Simulation summary

Formula  Symmetry  Theory  Result
orthorhombic Y₂GeSb  Cmcm  PET-OMAD-S (machine-learned potential)  modulus of rigidity (Hill average) 36.98 GPa; Hill-averaged Young's modulus 93.96 GPa; Poisson's ratio (Hill) 0.270; v_L (polycrystal) 4.388 km s⁻¹; polycrystalline transverse sound velocity 2.462 km s⁻¹; elastic-constant Debye temperature T_D 277.8 K
tetragonal YPd₂Zn₄  P4₂/mnm  PET-OMat-S (machine-learned potential)  modulus of rigidity (Hill average) 22.98 GPa; Hill-averaged Young's modulus 63.74 GPa; elastic stiffness constant C11 111.7 GPa; elastic stiffness constant C12 81.26 GPa; elastic stiffness constant C13 80.20 GPa; elastic stiffness constant C33 147.0 GPa
tetragonal PtAgCu₂  I4/mmm  MACE-MPA-0 (machine-learned potential)  modulus of rigidity (Hill average) 43.03 GPa; Hill-averaged Young's modulus 117.0 GPa; elastic stiffness constant C11 197.4 GPa; elastic stiffness constant C12 93.96 GPa; elastic stiffness constant C13 131.2 GPa; elastic stiffness constant C33 145.8 GPa
Hf4GeC2P  P-6m2  PET-OMat-S (machine-learned potential)  modulus of rigidity (Hill average) 107.6 GPa; Hill-averaged Young's modulus 264.7 GPa; elastic stiffness constant C11 277.6 GPa; elastic stiffness constant C12 93.45 GPa; elastic stiffness constant C13 105.9 GPa; elastic stiffness constant C33 310.3 GPa
cubic Ni₂In₃Sn  Pn3̄m  DFT (PBEsol)  modulus of rigidity (Hill average) 44.76 GPa; Hill-averaged Young's modulus 116.1 GPa; highest zone-center phonon frequency of the computed cell 199.4 cm⁻¹; Poisson's ratio (Hill) 0.297; v_L (polycrystal) 4.308 km s⁻¹; polycrystalline transverse sound velocity 2.315 km s⁻¹
orthorhombic Ru₆TaMo₅Ni₄  Fmm2  MACE-MPA-0 (machine-learned potential)  modulus of rigidity (Hill average) 94.05 GPa; Hill-averaged Young's modulus 252.4 GPa; highest zone-center phonon frequency of the computed cell 215.2 cm⁻¹; mixing energy relative to Ru₃Mo₃Ni₂ and Ru₃Ta₃Ni₂ in the P4mm structure -5.772 meV/atom; Poisson's ratio (Hill) 0.342; v_L (polycrystal) 5.916 km s⁻¹
orthorhombic Mg₃Y₂Cu₂  Cmmm  PET-OMat-S (machine-learned potential)  modulus of rigidity (Hill average) 15.72 GPa; Hill-averaged Young's modulus 42.58 GPa; Poisson's ratio (Hill) 0.354; v_L (polycrystal) 4.177 km s⁻¹; polycrystalline transverse sound velocity 1.985 km s⁻¹; elastic-constant Debye temperature T_D 235.6 K
monoclinic Mg₈Ru₃RhIr₂Au₂  Pm  PET-OMAD-S (machine-learned potential)  modulus of rigidity (Hill average) 57.93 GPa; Hill-averaged Young's modulus 150.6 GPa; highest zone-center phonon frequency of the computed cell 333.4 cm⁻¹; mixing energy relative to Mg₄Rh₂IrAu and Mg₄Ru₂IrAu in the R3̄m structure -2.440 meV/atom; Poisson's ratio (Hill) 0.300; v_L (polycrystal) 4.617 km s⁻¹
PtSbAs  P213  PET-MAD-S 1.6 (machine-learned potential)  modulus of rigidity (Hill average) 64.26 GPa; Hill-averaged Young's modulus 161.9 GPa; elastic stiffness constant C11 217.6 GPa; elastic stiffness constant C12 59.70 GPa; elastic stiffness constant C44 55.98 GPa; Poisson's ratio (Hill) 0.260
tetragonal Rb₂PdH₄  I4/mmm  AM05  modulus of rigidity (Hill average) 6.32 GPa; Hill-averaged Young's modulus 16.24 GPa; elastic stiffness constant C11 19.71 GPa; elastic stiffness constant C12 8.32 GPa; elastic stiffness constant C13 7.84 GPa; elastic stiffness constant C33 27.06 GPa
CoNi4  I4/m  EAM (force field)  modulus of rigidity (Hill average) 80.68 GPa; Hill-averaged Young's modulus 210.5 GPa; elastic stiffness constant C11 265.7 GPa; elastic stiffness constant C12 122.7 GPa; elastic stiffness constant C13 149.6 GPa; elastic stiffness constant C33 239.2 GPa
monoclinic SnTeO₅  C2/c  MACE-MPA-0 (machine-learned potential)  modulus of rigidity (Hill average) 20.92 GPa; Hill-averaged Young's modulus 53.77 GPa; highest zone-center phonon frequency of the computed cell 799.4 cm⁻¹; Poisson's ratio (Hill) 0.285; v_L (polycrystal) 3.859 km s⁻¹; polycrystalline transverse sound velocity 2.115 km s⁻¹
monoclinic Sr₃Ca₃Sn₁₀  C2  SevenNet-0 (machine-learned potential)  modulus of rigidity (Hill average) 6.12 GPa; Hill-averaged Young's modulus 17.16 GPa; highest zone-center phonon frequency of the computed cell 133.1 cm⁻¹; mixing energy relative to Sr₃Sn₅ and Ca₃Sn₅ in the Cmcm structure 9.513 meV/atom; Poisson's ratio (Hill) 0.402; v_L (polycrystal) 2.640 km s⁻¹
ScTi3Co2Ni6  Cm  SevenNet-l3i5 (machine-learned potential)  modulus of rigidity (Hill average) 61.11 GPa; Hill-averaged Young's modulus 163.3 GPa; highest zone-center phonon frequency of the computed cell 367.5 cm⁻¹; mixing energy relative to ScTi₃Co₈ and ScTi₃Ni₈ in the R3m structure 4.757 meV/atom; Poisson's ratio (Hill) 0.336; v_L (polycrystal) 5.848 km s⁻¹
monoclinic Y₄SnSbS₂  P2/m  PET-OMat-S (machine-learned potential)  modulus of rigidity (Hill average) 35.68 GPa; Hill-averaged Young's modulus 90.84 GPa; highest zone-center phonon frequency of the computed cell 234.8 cm⁻¹; Poisson's ratio (Hill) 0.273; v_L (polycrystal) 4.609 km s⁻¹; polycrystalline transverse sound velocity 2.575 km s⁻¹
orthorhombic Ti₃Ir₂CoIn₂Al  Amm2  MACE-MPA-0 (machine-learned potential)  modulus of rigidity (Hill average) 56.00 GPa; Hill-averaged Young's modulus 148.9 GPa; highest zone-center phonon frequency of the computed cell 355.0 cm⁻¹; Poisson's ratio (Hill) 0.330; v_L (polycrystal) 4.763 km s⁻¹; polycrystalline transverse sound velocity 2.402 km s⁻¹
BaBeAsH  P3m1  DFT (PBEsol)  modulus of rigidity (Hill average) 44.71 GPa; Hill-averaged Young's modulus 107.0 GPa; elastic stiffness constant C11 126.2 GPa; elastic stiffness constant C12 24.09 GPa; elastic stiffness constant C13 33.24 GPa; elastic stiffness constant C33 96.65 GPa
BaMg2Ag4Zn  R-3m  PET-OMAD-S (machine-learned potential)  modulus of rigidity (Hill average) 12.35 GPa; Hill-averaged Young's modulus 34.00 GPa; elastic stiffness constant C11 80.57 GPa; elastic stiffness constant C12 41.64 GPa; elastic stiffness constant C13 27.45 GPa; elastic stiffness constant C33 65.19 GPa
trigonal Cs₂SnCl₆  P3̄m1  PET-MAD-S 1.6+D3(BJ) (machine-learned potential)  modulus of rigidity (Hill average) 7.01 GPa; Hill-averaged Young's modulus 18.14 GPa; elastic stiffness constant C11 33.31 GPa; elastic stiffness constant C12 10.83 GPa; elastic stiffness constant C13 6.29 GPa; elastic stiffness constant C33 22.23 GPa
Mg2Pd3Pb  C2/m  PET-OMAD-S (machine-learned potential)  modulus of rigidity (Hill average) 25.45 GPa; Hill-averaged Young's modulus 70.45 GPa; Poisson's ratio (Hill) 0.384; v_L (polycrystal) 3.780 km s⁻¹; polycrystalline transverse sound velocity 1.639 km s⁻¹; elastic-constant Debye temperature T_D 215.2 K
orthorhombic HfAgAu₃  Amm2  PET-MAD-S 1.6 (machine-learned potential)  modulus of rigidity (Hill average) 21.57 GPa; Hill-averaged Young's modulus 61.18 GPa; highest zone-center phonon frequency of the computed cell 153.3 cm⁻¹; mixing energy relative to HfAu₄ and HfAg₄ in the I4/mmm structure -13.69 meV/atom; Poisson's ratio (Hill) 0.418; v_L (polycrystal) 3.099 km s⁻¹
monoclinic Zn₃CdHg₆S₄Te₆  Pm  Stillinger-Weber (force field)  modulus of rigidity (Hill average) 17.54 GPa; Hill-averaged Young's modulus 47.76 GPa; highest zone-center phonon frequency of the computed cell 428.6 cm⁻¹; Poisson's ratio (Hill) 0.361; v_L (polycrystal) 3.359 km s⁻¹; polycrystalline transverse sound velocity 1.565 km s⁻¹
cubic BaSrSi  F4̄3m  MACE-MPA-0+D3(BJ) (machine-learned potential)  modulus of rigidity (Hill average) 16.71 GPa; Hill-averaged Young's modulus 42.47 GPa; elastic stiffness constant C11 64.43 GPa; elastic stiffness constant C12 14.05 GPa; elastic stiffness constant C44 12.63 GPa; Poisson's ratio (Hill) 0.271
monoclinic MgZn₃SeTe₃  Cm  PET-OMAD-S (machine-learned potential)  modulus of rigidity (Hill average) 19.55 GPa; Hill-averaged Young's modulus 51.44 GPa; Poisson's ratio (Hill) 0.316; v_L (polycrystal) 3.771 km s⁻¹; polycrystalline transverse sound velocity 1.956 km s⁻¹; elastic-constant Debye temperature T_D 215.4 K